[RPBE on rescaled rev-vdW-DF2 geometries] one germanium atom incorporated on the rhodium sublattice of RhAl at 0.2 Å below the Al/Rh-terminated (110) face (remark: the same calculation in rev-vdW-DF2 missed its lab check on pure metals): reaction energy ΔE for host + Ge(s) → Ge-substituted host + Rh(s) = 1.50 eV, seg. energy (ref. like site at depth 4.3 Å, negative favors this site) = -2.09 eV
[optB88-vdW//r2SCAN+rVV10] clean Mo(110), MoO2Cl2 adsorbed on a full inhibitor layer of 1,3-dimethylimidazol-2-ylidene (bound by IMe → C5H7N2* + ½ H2; 2.6 per nm²), 1.54 nm² supercell (remark: not checked against measurements; the inhibitors move aside, over an unknown barrier): non-dissociative adsorption energy (negative if bound) = -1.53 eV
[PBE0-D3(BJ)//ωB97X-D3(BJ)] gaseous W(CO)(NO), name: carbonyl(nitrosyl)tungsten (remark: not checked against measurements): vertical ionization energy = 7.52 eV, vertical EA = 1.70 eV, adiabatic electron affinity = 1.75 eV, VDE of the anion = 1.79 eV
[PBE0-D3(BJ)/SMD//B3LYP-D4] In-As bond breaking by H3PO4(aq) in InAs modeled as an InCl2(H2O)-AsH2 cluster, 3 extra explicit H2O, [etchant] = 1 M, incoming ligand coordinates to the metal first (remark: this method missed its lab check; the metal has fewer neighbors than in many solids, so may react far more easily than its film; the metal may hold too few waters; ωB97M-V's barriers on metals are below measured ones): activation free energy at 25 °C (largest rise from the reactants or any earlier minimum) = 57.7 kJ/mol, base-10 logarithm of the per-bond Eyring rate in s⁻¹ at 25 °C and an etchant concentration of 1 mol L⁻¹ = 2.7
[PBEsol at r2SCAN's lattice] 4H-silicon carbide (P63mc, No. 186), interstitial O neighboring interstitial H, 4H polytype, charge -1, Cs symmetry, local vibrational mode: the highest of 4, mainly a stretch of Si-H (remark: the structure may be metastable in r2SCAN): ν_harm = 2046 1/cm
[DFT-r2SCAN] Mo(110)/Cu(111) (bcc/fcc) contact with an interlayer of 45.2 O atoms per nm², lower crystal first, 11:14 ratio of surface cells, max. strain 1.7%, 4° between close-packed directions of adjacent crystals (remark: an idealized interface; a lower structure may exist): Q_Bader/A of the O = -48.7 e/nm²
[r2SCAN+rVV10] (2×2) oxygen-covered Ru(0001) surface at 1/4 monolayer coverage in hcp sites, reaction SiH3(NiPr2) → SiH3* + NiPr2* (dissociative adsorption), 1.01 nm² surface cell: TS bond length of the Si–N bond that is cleaved = 2.56 Å, lower bound on the imaginary frequency of the transition state = 107 1/cm
[DD-PBE0] N on O's site in amorphous InGaZnO4 of low density (5.24 g/cm³), at an O site originally bonded to Ga at 1.81 Å, Ga at 1.86 Å, Zn at 2.00 Å (remark: a learned potential made the glass; not checked against measurements, and a related check on crystals missed; a single hole may be bound too weakly; one site in one model): acceptor level (0/-) below E_c = 0.62 eV, acceptor ionization energy (0/-) = 3.23 eV
[DFT (LDA)] HfO2:Mg (Pca2₁, 3.12% cation-site substitution, 1.56% of O sites vacant for charge balance), stress-free, single Hf31MgO63 special quasirandom structure, collective polarization reversal through the nonpolar tetragonal intermediate (remark: not checked against measurements): ΔE_sw (switching barrier) = 59.9 meV per formula unit, E_reversed − E_initial (dopants fixed in place) = 9.0 meV per formula unit, P_s = ΔP/2 along the c axis = 52.8 μC/cm2
[DFT-r2SCAN] missing O atom with F added, near the boundary of amorphous Al2O3 on amorphous InGaZn4O7, distance from interface 1 into the amorphous Al2O3: 1.9 Å (remark: one site in one model; a lower structure may be missing; not checked against measurements): passivation energy with respect to molecular F2 for E_F at midgap of amorphous InGaZn4O7 (exothermic < 0) = -3.59 eV, passivation reaction energy with HF as source and 1/2 H2 as by-product, E_F at mid-gap of amorphous InGaZn4O7 (negative if exothermic) = -0.77 eV
[r2SCAN ΔSCF] c-silicon, interstitial O neighboring interstitial F, charge +1, atom: O with 2 Si at 1.61 to 1.66 Å, part of the defect (remark: such values missed their lab check; one k-point can split like atoms by about 0.3 eV): O 1s core-level shift with respect to the oxygen interstitial in the 0 charge state = 0.85 eV, O 1s initial-state CLS vs. O_i (q = 0) = 0.85 eV, final-state contribution to the O 1s core-level shift relative to interstitial O in charge state 0 = 0.00 eV
[r2SCAN+rVV10 on rescaled rev-vdW-DF2 geometries] one fluorine atom incorporated on the cobalt sublattice of CoAl at 0.2 Å below the Al/Co-terminated (110) face, optimized geometry has F off its nominal site (remark: the same calculation in rev-vdW-DF2 missed its lab check on pure metals; the slab may have a lower magnetic state; run without spin, though it may be magnetic): energy to replace cobalt with fluorine, using ferromagnetic solid cobalt and gas-phase HF minus ½ H2 as reservoirs = -1.00 eV, seg. energy (ref. like site at depth 4.1 Å, negative favors this site) = -3.61 eV
[scalar-relativistic LDA] an isolated pair of neutral Kr and Re atoms, lowest electronic state found, relative to the separate atoms (remark: not checked against measurements; lacks spin-orbit coupling, which matters here): interaction potential at an internuclear distance of 1.8 Å = 7.462 eV, interaction potential at an internuclear distance of 2 Å = 3.409 eV, interaction potential at an internuclear distance of 2.2 Å = 1.618 eV, interaction potential at an internuclear distance of 2.4 Å = 0.754 eV, interaction potential at an internuclear distance of 2.6 Å = 0.349 eV, interaction potential at an internuclear distance of 2.8 Å = 0.141 eV
[r2SCAN with semicore states] indium gallium oxide (amorphous, 2 In per 1 Ga), O atom (bonded to 3 Ga at 1.86 to 1.95 Å), quenched, defect-free, sample ID 1 (remark: such values missed their lab check; a learned potential made the glass): ¹⁷O quadrupole coupling C_Q (eQV_zz/h) = 5.32 MHz
[B3LYP-D4/C-PCM] second transition state for Ti–O bond breaking in TiO2 wet etching by aqueous Cl⁻ (cluster model Ti(OH)3-OTi(OH)3), 3 further explicit waters, etchant at 1 mol/L, a path on which the metal first binds the new group; at this point: Ti-O breaks: titanium–oxygen separation along the bond to the leaving group = 2.732 Å, imaginary frequency magnitude = 72 1/cm
[DFT (LDA)] anatase TiO2 with 1 Er for Ti and 1 Ta for Ti in 8 formula units, lowest arrangement found, stress-free, space group P1, the ideal anatase cell's axes a ≤ b (remark: not checked against measurements; includes local shifts around the defects): average polar shift of Ti in the a direction = 0.008 Å, average polar displacement of Ti along b = 0.001 Å, average Ti polar off-centering along c = 0.048 Å
[r2SCAN-D4//ωB97X-D3(BJ)] gaseous MoCl4(NEt2)⁺, singlet, cation of: tetrachloro(diethylamido)molybdenum (remark: the ion is at best metastable): triplet energy relative to the singlet (without ZPE) = 0.56 eV
[LAK + defect scattering theory] Rh2Si (Pnma), Cl on Si's site (remark: not checked against measurements): orientationally averaged specific residual resistivity (dilute limit) = 49.1 μΩ cm per at.%
[DFT-r2SCAN] In-Ga-Zn oxide (amorphous, 4:1:1 metal atomic ratio), In atom (bonded to 5 O; 2.56 Å from the defect) at interstitial H (charge +1; as a hydroxyl; nearest metals In at 2.4 Å, In at 2.6 Å, In at 2.7 Å, Zn at 2.7 Å and In at 3.1 Å) (remark: such values missed their lab check, which had only other elements; a learned potential made the glass; the sign means little, as η is near 1): ¹¹⁵In NQCC (C_Q) = -67 MHz, quadrupolar asymmetry parameter η_Q = 0.97
[r2SCAN ΔSCF on r2SCAN+rVV10 geometries] SiO2 (amorphous, 4.1 surface OH per nm²), surface O atom (bonded to Si, and to Si of the adsorbate; 0.5 Å below the adsorbate-free surface's top heavy atom) beside reacted SiH3(NiPr2) (split into C6H16NSi (on O) and H (on Si)), at a coverage of 0.69/nm² (remark: its lab check passed, but had no case like this; one small patch, and a learned potential made the glass; the surface is metastable, as it has a lower form; other products may be lower): O 1s core-electron binding energy (CEBE) from the adsorbate-free substrate's vacuum level on a scale anchored to one measured line = 538.14 eV, XPS chemical shift of O 1s from the substrate component = -0.07 eV, O 1s XPS shift due to initial-state effects, measured from the substrate's own peak = 0.05 eV, screening component of the substrate-referenced oxygen 1s binding-energy shift = -0.12 eV
[B3LYP-D4/C-PCM with no outer waters] aqueous [MoO2(C3H4O3)(OH)(H2O)]⁻, distorted octahedral, singlet, ligand bound by 1 alcohol O and 1 carboxyl O; ligand, in any protonation state: L-lactate: d(O–H) of the most positively charged hydrogen = 0.970 Å, vibrational zero-point energy = 305.3 kJ/mol, co-ordination number of the molybdenum centre = 6
[ωB97M-V//ωB97X-D3(BJ)] gaseous BMe2(OAc), name: (acetato)dimethylborane (remark: not checked against measurements; the ion is at best metastable; a dipole-bound anion wouldn't show in this basis): adiabatic electron affinity = -0.37 eV
[r2SCAN+SOC + Boltzmann transport with a constant relaxation time] Zr5Pt3 (P63/mcm, No. 193), r2SCAN-relaxed structure (remark: the same calculation in r2SCAN missed its lab check on Hall coefficients for a constant mean free path; may not be converged; so anisotropic that a polycrystal's value can lie far from the mean): ordinary R_H at 295 K (H ∥ a, low-field limit, negative if electron-like) = -0.657 ×10⁻¹⁰ m³/C, ordinary Hall coefficient R_0 in the low-field limit (T = 295 K, H ∥ c, negative for electrons) = 3.42 ×10⁻¹⁰ m³/C, ordinary Hall coefficient R_0 in the weak-field limit at 295 K, averaged over directions (negative for electron-like carriers) = 0.703 ×10⁻¹⁰ m³/C
[rev-vdW-DF2//r2SCAN+rVV10] clean TiN(100), MoF6 adsorbed on a full inhibitor layer of 3-hexyne (bound by hexyne → C6H9* + ½ H2; 2.8 per nm²), less one molecule per cell,, 1.78 nm² supercell (remark: not checked against measurements; its electronic state is in doubt): non-dissociative adsorption energy (negative if bound) = -4.00 eV